Simulation summary

formula  space group  case  theory  remark  result
ordered CuIn0.5Ga0.5S2  I-4, No. 82  -  PBEsol  -  enthalpy of formation -0.6 eV/atom
YScInN3  P3m1, No. 156  -  PET-OMat-S (machine-learned potential)  without LO-TO splitting  highest-frequency Γ mode without LO–TO splitting 574 1/cm
ZrSi3C4  R3m, No. 160  -  RPBE  -  enthalpy of formation -0.1 eV/atom
ordered Sc0.6In0.2Ga0.2N  Cm, No. 8  (001) in-plane biaxial strain of +2.4%, no out-of-plane cell relaxation  PBEsol  -  mean nearest-neighbour distance 2.208 Å; d_min(Sc–first shell) 2.192 Å; first-shell Sc bond distance (max.) 2.322 Å
La3ReO8  Cmcm, No. 63  +1% axial strain in the [100] direction  HSE06@PBE  -  theoretical bandgap 3.4 eV
HgAs2O6  P-31m, No. 162  -  r2SCAN+rVV10  -  softest optical mode frequency at q = 0 (negative if unstable) 104.4 1/cm
GeSi7  P-43m  -1.2% biaxial strain in the (001) plane  PET-MAD-S 1.6 (machine-learned potential)  -  volume 20 Å³/atom
NbWTe4  P-6m2, No. 187  -1% axial strain in the [1-100] direction  rev-vdW-DF2  -  mean lateral strain ε_lat 0.283 %